Within PBEsol, O substituting for N (next to 3 In, 1 Sc and 2 Y) in YSc2In3N6 (Cm) (16.7% O) is found to have a calculated maximum gap around the Fermi energy of 0.724 eV and a calculated energy separation between the highest filled and lowest empty states of 0.000 eV.

Antimony substituting for tellurium (site 1 of 4) in ordered GeS0.25Te0.75 (Cm) (1 of 12 replaced) was studied in HSE06, where its calculated maximum gap around the Fermi energy equals 0.409 eV and its calculated energy separation between the highest filled and lowest empty states equals 0.000 eV.

Within PBEsol, a neutral Cd vacancy in ilmenite CdSnO3 (R-3) (40-atom cell) is found to have a calculated maximum gap around the Fermi energy of 1.294 eV and a calculated energy separation between the highest filled and lowest empty states of 0.000 eV. When undoped CdSnO3 (ilmenite, R-3) is measured, the band gap is 3.07 eV.

S substituting for P (site 3 of 7) in Ga6Al2NP7 (R3m) (1 in 21) was studied in HSE06 (remark: doubtful: the k-mesh, or the interpolation on it, may be too coarse), where its calculated maximum gap around the Fermi energy equals 0.656 eV.